Simulation summary

Calculations on L12 HoGa3 with r2SCAN yield a superconducting temperature at other mu star without 4f moments (0.10) of 4.7 K and a superconducting temperature at other mu star without 4f moments (0.16) of 2.4 K.

With r2SCAN, we obtain for Sr5TaN4F2 (Amm2) (remark: has imaginary modes) a most imaginary phonon frequency of -61 cm-1.

Calculations on holes in Cl1 In1 S4 Sb2 (C2/m, #12) with HSE06 + spin-orbit coupling yield a Seebeck coefficient at 900 K (doping 1e+18 per cm³) of 753 μV/K, a Seebeck coefficient at 900 K (doping 1e+19 per cm³) of 554 μV/K, a Seebeck coefficient at 900 K (doping 1e+20 per cm³) of 359 μV/K and a Seebeck coefficient at 900 K (doping 1e+21 per cm³) of 180 μV/K.

With r²SCAN+rVV10 and r²SCAN, we obtain for Ge1 K1 Pr1 Se4 (P2_1, #4) a largest longitudinal e of 0.43 C/m², a largest longitudinal d of 8.4 pC/N, a largest shear d of 11.3 pC/N, a size of hydrostatic d of 4.5 pC/N, a largest longitudinal g of 78.6 mV m/N and a largest thickness coupling k2 of 3.1 %.

Calculations on ThCr2Si2-type BaRh2As2 with r2SCAN (remark: without LO-TO splitting) yield a top optical phonon of 244 cm⁻¹.

Calculations on samarium oxychloride (P4/nmm, #129) (at 600 K) with r2SCAN yield a median speed (heat carriers along the worst direction) of 1.5 km/s and a median lifetime (heat carriers along the worst direction) of 4.1 ps.

Calculations on Cr1 La3 O6 S3 W1 (P6_3/m, #176) with r2SCAN yield a rms displacement along one axis at 298 K (La) of 0.075 Å, a rms displacement along one axis at 298 K (Cr) of 0.070 Å, a rms displacement along one axis at 298 K (W) of 0.059 Å, a rms displacement along one axis at 298 K (O) of 0.083 Å and a rms displacement along one axis at 298 K (S) of 0.078 Å.

With r²SCAN + spin-orbit coupling, we obtain for Au1 In1 S3 Sn1 (Cmcm, #63) (remark: The undoped crystal's own electrons and holes change the coefficient by 10 μV/K or more up to 10¹⁸ per cm³ at 900 K, and the second set's often at heavier doping and lower temperature too. Those values hang on the gap, and on giving electrons and holes the same relaxation time. r2SCAN usually makes a gap too narrow. HSE06 gives these bands a gap of 1.26 eV) a undoped conductivity over relaxation time (600 K) of 0.0013 ×10¹⁸ per Ω m s and a undoped conductivity over relaxation time (900 K) of 0.043 ×10¹⁸ per Ω m s.